Compound & Symmetry & Functional & Density of states at the Fermi energy [per eV per atom] \\
\hline
orthorhombic tantalum chromium boride (TaCrB) & No. 62 & r²SCAN & 0.36 \\